- ordered CdS0.5Se0.5 (Pmc21): PET-OMat-S (machine-learned potential) E_f -0.6 eV per atom
- Pd3AuInSn (P3m1), neutral In vacancy (V_{In}), relative to the pure elements, supercell of 36 atoms: DFT-r2SCAN (remark: doubtful: it includes the strain energy of another functional's geometry) formation enthalpy 2.1 eV